Simulation summary

[PBEsol on HSE06 geometries] wurtzite gallium nitride (P6₃mc), complex formed by cadmium incorporated on the gallium sublattice and lithium at an interstitial site (Cd(Ga)–Liᵢ), +1 charge state, S = 1/2, symmetry close to Cs: total spin population on the Cd atoms = 0.03 electrons, total spin population on the Ga atoms = 0.01 electrons, total spin population on the Li atoms = 0.00 electrons, total spin population on the N atoms = 0.97 electrons